According to RPBE//r2SCAN+rVV10, the etch step (*O)Si(OH)3 + H2O(g) + H2O(g) → *OH + H2O(g) + Si(OH)4(g) (H2O breaking the last Si-O back bond, with a second H2O as the proton's relay; once the site has reacted with 2 H2O) on α-quartz SiO2(10-10) with 7.6 vicinal silanols per nm² (1.31 nm² cell) (remark: r2SCAN+rVV10 missed its lab check on barriers; a better way to the gas may need less; a higher saddle may lie on the way; other bonds change too) has a max(E_later − E_earlier) over all pairs of states on the reaction pathway, desorption included of 1.57 eV.